Simulation summary

* triclinic H4MnPO5F [P-1], neutral vacant H site (site 4 of 4), 24-atom cell: PBE0-1/3 (remark: doubtful) theoretical largest energy gap near the Fermi level 4.017 eV
* KH2N [P21212]: PBEsol theoretical largest energy gap near the Fermi level 2.388 eV, theoretical energy separation between the highest filled and lowest empty states 2.388 eV
* monoclinic In3Al2NP4 [Cm], neutral vacant In site (next to 4 P), 30-atom cell: HSE06 theoretical largest energy gap near the Fermi level 0.598 eV, theoretical energy separation between the highest filled and lowest empty states 0.598 eV, total spin magnetic moment of the cell 1 Bohr magnetons, maximum local spin moment 0.335 Bohr magnetons
* rhombohedral Lu2C3N6 [R32]: HSE06 theoretical largest energy gap near the Fermi level 4.948 eV, theoretical energy separation between the highest filled and lowest empty states 4.948 eV
* K3LiIrO4 [C2/c], neutral Li vacancy, 36-atom cell: HSE06 theoretical largest energy gap near the Fermi level 1.173 eV, theoretical energy separation between the highest filled and lowest empty states 0.354 eV, total spin magnetic moment of the cell 11 Bohr magnetons, maximum local spin moment 1.448 Bohr magnetons
* tetragonal AgBGeO4 [I-4], neutral vacant B site, 28-atom cell: PBEsol theoretical largest energy gap near the Fermi level 1.085 eV, theoretical energy separation between the highest filled and lowest empty states 0.000 eV
* orthorhombic ordered GaP0.125As0.875 [Pmm2], neutral As-on-Ga antisite (site 5 of 5), 32-atom cell: DD-RSH-CAM theoretical largest energy gap near the Fermi level 0.484 eV, theoretical energy separation between the highest filled and lowest empty states 0.484 eV
* tetragonal ordered NaBr0.2I0.8 [I4/mmm], Se dopant on an I site (site 2 of 2), 1 in 12: HSE06 theoretical largest energy gap near the Fermi level 2.870 eV, theoretical energy separation between the highest filled and lowest empty states 1.428 eV, total spin magnetic moment of the cell 1 Bohr magnetons, maximum local spin moment 0.721 Bohr magnetons